First-principles data

With PBEsol on HSE06 geometries, we obtain for a F atom occupying a C lattice site in 4H-silicon carbide (4H polytype, charge 0, spin 1/2, on the quasi-cubic site of C, about Cs symmetry) a sum of C atomic spin populations of 0.30 electrons, a sum of F atomic spin populations of 0.02 electrons and a sum of Si atomic spin populations of 0.68 electrons.